Calculated properties

- I5 Rb6 (No. 12): r2SCAN+rVV10 rms vibrational amplitude of rubidium along a single axis at T = 0 K 0.062 Å, rms vibrational amplitude of iodine along a single axis at T = 0 K 0.056 Å
- Rh1 Sb1 Sc1 (No. 216): r2SCAN temperature coefficient of resistivity at 300 K 0.36 % per K, 77 K resistivity 4.6 μΩ-cm, electrical resistivity ρ at 300 K of a 8 nm wire oriented along the most favourable of the three axes 46 μΩ-cm, current-weighted carrier mean free path ℓ (300 K) 4.5 nm, Drude relaxation time at 300 K 8.6 fs, electronic contribution to the thermal conductivity at 300 K (Wiedemann–Franz law) 25 W/m-K
- GeTeSe (P21/m): r2SCAN+rVV10 calculated band-gap energy 0.0 eV
- ordered Ga₀.₅Al₀.₅PO₄ (No. 5): r2SCAN powder SHG coefficient 0.34 pm/V, maximum second-order NLO coefficient d for co-polarized fundamental and SH waves 0.58 pm/V, Miller coefficient 0.155 pm/V
- Hf1 Mg1 N2 (No. 62), negative charge carriers (e⁻): r2SCAN + spin-orbit coupling S (600 K, doping 1e+18 cm⁻³) -579 μV/K, S (600 K, doping 1e+19 cm⁻³) -381 μV/K, S (600 K, doping 1e+20 cm⁻³) -192 μV/K, S (600 K, doping 1e+21 cm⁻³) -61 μV/K
- Ag1 Al1 Se4 Zn2 (No. 121): r2SCAN frequency-pressure slope of the highest phonon mode 7.5 cm-1/GPa, Grüneisen parameter of the highest-frequency mode 1.31, lowest Grüneisen parameter among modes from 50 cm-1 upward -0.3, B0 63 GPa
- La1 O1 S2 V1 (No. 12): r2SCAN formation energy -2.4 eV atom⁻¹
- Ca2TiO4 (Pnma): r2SCAN highest lattice vibrational frequency 824 cm-1, maximum longitudinal phonon frequency at the Gamma point 824 cm-1, DOS-weighted average phonon frequency ωav 354 cm-1, Debye temperature θD from the average phonon frequency 679 K, largest gap in the phonon spectrum 170 cm-1, E_ZPE 65.8 meV per atom
- Ba3 O6 Sc2 (No. 139): r2SCAN max. polar LO freq. 681 cm-1
- As1 Au1 Ba2 (No. 225): r2SCAN+rVV10 formation energy -1.1 eV atom⁻¹
- CoCl2·H2O (Pna21): r2SCAN+U+rVV10 (remark: has imaginary modes; without LO-TO splitting) highest optical phonon frequency at Γ 3639 cm-1
- Ba1 S2 Te1 (No. 44): r2SCAN + spin-orbit coupling (remark: The undoped crystal's own electrons and holes change the coefficient by 10 μV/K or more up to 10¹⁸ per cm³ at 900 K, and the second set's often at heavier doping and lower temperature too. Those values hang on the gap, and on giving electrons and holes the same relaxation time. r2SCAN usually makes a gap too narrow. HSE06 gives these bands a gap of 1.64 eV) conductivity-to-relaxation-time ratio (undoped, a direction, 600 K) 0.00020 ×10¹⁸ per Ω m s, conductivity-to-relaxation-time ratio (undoped, a direction, 900 K) 0.012 ×10¹⁸ per Ω m s, σb/τ (undoped, 600 K) 0.00016 ×10¹⁸ per Ω m s, σb/τ (undoped, 900 K) 0.0095 ×10¹⁸ per Ω m s, ratio of c-axis electrical conductivity to relaxation time at 600 K without doping 8.9e-05 ×10¹⁸ per Ω m s, ratio of c-axis electrical conductivity to relaxation time at 900 K without doping 0.0058 ×10¹⁸ per Ω m s
- Cs2 Mn1 Se2 (No. 72): r2SCAN+rVV10 and HSE06 max. polar LO freq. 234 cm-1
- MgCdSe2 (R3m): r2SCAN+rVV10 and r2SCAN mean polar LO phonon energy 31 meV
- Mg5 Pd10 Si16 (No. 216): HSE06 + spin-orbit coupling intrinsic S at T = 300 K (DOS scattering model) -18 μV/K, intrinsic S at T = 600 K (DOS scattering model) -30 μV/K, intrinsic S at T = 900 K (DOS scattering model) -6 μV/K
- luzonite-type InGa3P4 (P-43m): r2SCAN + spin-orbit coupling intrinsic S at T = 900 K (DOS scattering model) -790 μV/K